Calculated properties

At the rev-vdW-DF2 level, the dissociation of adsorbed CH3C to adsorbed CH3 and C on the Al termination of γ-TiAl(110) (remark: not checked against measurements) shows a ΔE_rxn (species adsorbed separately) of 0.38 eV.
According to HISS, a Si dangling bond (backed by three O) with added OH near the interface of SiO2 on Si(110) (4.3 Å into the amorphous SiO2 from interface 2) (remark: one site in one model; the site was built around H, so may be tight; a lower structure may be missing; not checked against measurements) has a binding energy (positive if bound) relative to a free OH radical, charge 0 before and after of 6.08 eV, a binding energy (positive if bound) relative to a free OH radical (Fermi level at the VBM of Si) of 5.00 eV, a binding energy (positive if bound) relative to a free OH radical (Fermi level at mid-gap of Si) of 5.70 eV and a binding energy (positive if bound) relative to a free OH radical (Fermi level at the CBM of Si) of 6.08 eV.
At the HSE06 on r2SCAN+rVV10 geometries level, wurtzite Al0.75Sc0.25N doped with 2.08% Lu on the cation sites (stress-free, one quasi-random Al35Sc12LuN48 cell) (remark: this method missed its lab check) shows a calculated band-gap energy (counting any defect levels) of 4.79 eV.
At the r2SCAN with HSE06 band edges level, Co in an interstitial position in cubic diamond (C) (in the growth that favours it most, with chemical potentials relative to the elements of 0 eV for Co) (remark: a lower state may be missing; not checked against measurements) shows an E_form at the VBM (q = +1) of 13.21 eV, an E_form at the VBM (q = 0) of 14.92 eV, an E_form at the VBM (q = -1) of 17.98 eV and an energy of defect formation with the Fermi level at the gap centre of 14.92 eV.
At the B2GP-PLYP-D3(BJ)//ωB97X-D3(BJ) level, gaseous AlH(SMe) (name: hydrido(methanethiolato)aluminium) (remark: not checked against measurements) shows a vertical IP of 7.66 eV, an ionization energy (adiabatic) of 6.87 eV, an EA_v of 1.01 eV, an adiabatic electron affinity Eea of 1.41 eV and a first VDE of the corresponding monoanion of 1.72 eV.
According to HSE06 ΔSCF on r2SCAN+rVV10 geometries, a C atom (bonded to 3 H and C; C-C 1.48 Å) of intact adsorbed acetone on dried amorphous SiO2, with strained, exposed Si and 1.4 free OH per nm² (coverage 0.69 per nm²) (remark: its lab check passed, but had no case like this; one small patch, and a learned potential made the glass; the surface is metastable, as it has a lower form; at best metastable, as a reacted form is lower; less sure, as electrons probably drifted into a level that the hole pulls down) has a binding energy Eb of the carbon 1s level with respect to the vacuum level of the surface without adsorbates (calibrated to one measured line) of 292.66 eV.
At the LDA level, an AbA BaB-stacked van der Waals heterostructure of monolayer WSSe (Se-W-S, Se side down) on monolayer MoSe2 (sites lettered from the bottom, anions in capitals, strained to a common lattice) (remark: not checked against measurements) shows a vertical distance between the nearest atomic planes of adjacent layers of 3.068 Å, an out-of-plane potential difference (top minus bottom, in vacuum) of -647.0 mV, a rigid-layer shear mode frequency of 20.2 cm-1 and a layer-breathing mode (LBM) frequency for rigid layers of 30.7 cm-1.
According to r2SCAN, the perfect dislocation with an angle of 60° between Burgers vector and line direction in BAs [F-43m] (Burgers vector 1/2⟨110⟩, line along ⟨110⟩, glide plane (111), core structure: glide set, with a 5/7 ring and a single period, dipole array with cores 17 Å apart) (remark: the same calculation in HSE06 missed its lab check; the cell has little or no gap, so it may not be converged; bands overlap or are partly filled) has a HOMO position above bulk Ev, both cores considered, bulk bandgap 1.4 eV of 0.47 eV and a LUMO energy above the bulk valence-band edge, both cores considered, with a bulk bandgap of 1.4 eV of 0.56 eV.
At the r2SCAN+rVV10//rev-vdW-DF2 level, the reaction SiH2I2* → SiHI2* + H* on Si-terminated TaSi2(10-12) (remark: not checked against measurements) shows a ΔE_rxn (species adsorbed separately) of -0.51 eV.
At the PBEsol level, amorphous Al2Lu (melt-quenched) (remark: a learned potential made the glass) shows a mass density (ρm) of 6.27 g cm⁻³ and a volume change from the Fd-3m crystal with as many atoms (uncertain by 0.5 points or more) of 6.6 %.
According to HSE06 on r2SCAN+rVV10 geometries, dysprosium-doped zinc blende GaN, 25 at.% on the cation sublattice (stress-free, one quasi-random Ga36Dy12N48 cell) (remark: this method missed its lab check; 4f levels left out) has a calculated band-gap energy (counting any defect levels) of 2.93 eV.
According to binary-encounter-Bethe (BEB) theory on Hartree-Fock orbitals with an ωB97M-V threshold, gaseous SiEt2Cl2 (name: dichlorodiethylsilane) (remark: not checked against measurements) has a σ_ion (total, electron impact, 12 eV) of 0.219 Å², a σ_ion (total, electron impact, 15 eV) of 1.82 Å², a σ_ion (total, electron impact, 20 eV) of 6.38 Å², a σ_ion (total, electron impact, 30 eV) of 13.0 Å², a σ_ion (total, electron impact, 50 eV) of 18.5 Å² and a σ_ion (total, electron impact, 70 eV) of 19.6 Å².